Simulation summary

Task: estimate the DD-PBE0 on HSE06 geometries result for a Ti–Y defect pair (TiHf–YZr) in ordered Hf0.5Zr0.5O2 [#7] (polar orthorhombic phase, alternating Hf/Zr (001) layers, charge state 0, S = 1/2, approximately C1 symmetry) (remark: a lower, rearranged state exists).
Answer: integrated spin density summed over all Hf sites 0.00 electrons, integrated spin density summed over all O sites 1.06 electrons, integrated spin density summed over all Ti sites -0.04 electrons, integrated spin density summed over all Y sites 0.00 electrons and integrated spin density summed over all Zr sites -0.01 electrons

Q: What does HSE06 give for a La–Si defect pair (LaHf–SiHf) in HfO2 (hafnia) [#29] (q = 0, S = 1/2, approximately C1 symmetry) (remark: a lower, rearranged state exists; the electron may be partly the host's own)?
A: The integrated spin density summed over all Hf sites is -0.02 electrons, the integrated spin density summed over all La sites is 0.01 electrons, the integrated spin density summed over all O sites is 1.01 electrons and the integrated spin density summed over all Si sites is 0.00 electrons.